DFT results

Q: What does rev-vdW-DF2 give for the reaction Ti(CH3)Cp2* → TiCp2* + CH3* on N/Ti-terminated TiN(100) (remark: the barrier may be far too high, as the path may not begin at the reactant's lowest pose)?
A: The Ti–C distance in the transition state, breaking bond is 3.80 Å, the modulus of the imaginary harmonic frequency of the transition structure on a rigid slab is 190 1/cm, the q$_{Bader}$(ads) at the TS is -0.33 e and the zero-point energy correction to the forward activation energy is 0.05 eV.